Calculated properties

β-gallium oxide (C2/m, #12), Al_i, +3 charge state, excluding phonon scattering by free carriers, isotropic average | HSE06 (partly with r2SCAN force constants) + T-matrix and Boltzmann transport (remark: the same calculation in r2SCAN missed its lab check on dopants that give free carriers; the defect's scattering is probably a little low) | threshold defect concentration (10% decrease in lattice thermal conductivity κ_lat, 300 K): 1.9e+19 per cm³ | threshold defect concentration (50% decrease in lattice thermal conductivity κ_lat, 300 K): 3.1e+20 per cm³
SiO2-capped Si0.5Ge0.5(001) pseudomorphically strained to silicon, Si atom (bonded to 1 O at 1.68 Å, 1 Ge at 2.41 Å and 2 Si at 2.41 to 2.58 Å; 1.4 Å from the defect's centre; 0.4 Å into the Si0.5Ge0.5 from the interface) at an O vacancy (charge 0; 0.7 Å into the amorphous SiO2 from the interface) in a stack | PBEsol ΔSCF on HSE06 geometries (remark: atoms' shifts narrowly missed their lab check; one small model of the interface; the alloy is an ordered stand-in; the frozen core made Si's shifts 12% too large in test molecules) | Si 2p core-level shift relative to the same atom in the defect-free structure: -0.43 eV | initial-state contribution to the Si 2p core-level shift relative to the same atom without the defect: -0.08 eV | Si 2p ΔBE, final-state part (with defect minus without, same atom): -0.35 eV
single Au adatom at a square-microfacet (A-type) step on the Os(0001) surface | GGA-PBEsol (remark: the same calculation in r2SCAN+rVV10 missed its lab check on barriers) | upper-terrace diffusion barrier (hopping): 0.146 eV | barrier to adatom hopping along the ascending step edge, on the lower terrace side: 0.561 eV | interlayer hopping barrier E_a, upper step edge → lower terrace: 0.141 eV | saddle-point energy for hopping down the step relative to the terrace-diffusion saddle point: -0.223 eV
O-vacancy defect near the interface of an amorphous La2O3 film on amorphous HfO2, within a-HfO2, 3.2 Å beyond interface 1, first shell of 4 Hf | HSE06 hybrid DFT (remark: one site in one model) | integrated spin density in charge state 0: 0.00 μB | minimum Hf–Hf distance across the vacancy (q = 0): 3.28 Å
Bi at an Ru site in a-Ru50Ta50, unweighted average over sites | r2SCAN meta-GGA (remark: not checked against measurements; a learned potential made the glass; only 1 site gave a value; sites were chosen for an easy hop of the host's atom) | E_m (hop into adjacent Ru vacancy): 0.53 eV
α-gallium nitride, nearest-neighbor F_N–Mn_Ga pair, charge -1, spin 5/2, about C1 symmetry, nucleus: Ga with 3 N at 2.00 to 2.06 Å, 3.08 Å from the atom with the most spin | r2SCAN on HSE06 geometries | e²qQ/h for ⁶⁹Ga: -23.1 MHz | integrated spin magnetization in the atom's Voronoi volume: 0.005 electrons
Al4Sb3As (P-43m, #215), K_Al, alloy with ordered site occupancies | r2SCAN+rVV10 | nearest-neighbour distance d_NN of K (neighbour: As), charge +1: 3.07 Å | Δr(K) from the lattice site, q = +1: 1.20 Å | nearest-neighbour distance d_NN of K (neighbour: As), charge -1: 2.93 Å | Δr(K) from the lattice site, q = -1: 1.06 Å | nearest-neighbour distance d_NN of K (neighbour: As), charge -2: 2.93 Å | Δr(K) from the lattice site, q = -2: 0.91 Å
short-circuited Ag(111)/HfO2(111)/Ag(111) capacitor with the film in the ferroelectric Pca2_1 phase, t_FE = 6 cation layers, Ag (fcc) strained to the FE, abrupt interfaces, single domain, P referenced to Fm-3m fluorite | PBEsol on r2SCAN+rVV10 geometries (remark: the same calculation in r2SCAN+rVV10 missed its lab check; the electrode is strained by up to 7.0%; an electrode reconstructed; includes any change in the interface's bonding) | change in electron Schottky barrier height on polarization reversal (P away from minus toward the electrode): 0.58 eV
a free-standing (011) film of 8 cation layers cut from polar orthorhombic (Pca21) ZrO2, polar axis c, at -1.5% biaxial strain, bare | r2SCAN+rVV10 (remark: not checked against measurements; it may have no barrier to the lower form; only metastable) | mean cation q_Bader (cation layer 7 from the +P face): 2.66 e | mean cation q_Bader (cation layer 8 from the +P face): 2.62 e
cubic boron arsenide (F-43m, #216), nearest-neighbor V_B–H_i pair, charge -2, nearly C3v symmetry, local vibrational mode: the only one, mainly a stretch of As-H | r2SCAN meta-GGA (remark: the structure may be metastable in r2SCAN; may depend on the cell's size and k-points) | harm. freq.: 2019 cm-1 | harmonic vibrational frequency of the deuterated defect (H → D): 1438 cm-1
SrF2(111), reaction Sr* + 2 F* + 2 NH3(g) → Sr vacancy + Sr(NH2)2(g) + 2 HF(g) at a top Sr atom (originally bonded to 7 F), 1.29 nm² supercell | r2SCAN+rVV10 (remark: this method missed its lab check on which materials etch) | overall ΔE per removed atom: 10.18 eV
reaction Ti(CH3)2Cp2* → Ti(cyclo[CCHCHCHCH])(CH3)2(Cp)* + H* on Si-terminated C54-TiSi2(111) precovered with 13.2 H per nm², supercell area of 1.82 nm² | rev-vdW-DF2 (remark: this method missed its lab check on clean surfaces' barriers; the surface itself rearranges; the layer rearranges into a lower form than its reference; the layer has a lower arrangement that the search missed; counts from the reactant's rearranged layer; the top may be too high, as its layer is in a higher form than the reactant's; the search may have missed a lower arrangement of the layer; may include a further rebuilding of the surface) | activation barrier relative to the adsorbed reactant: 1.65 eV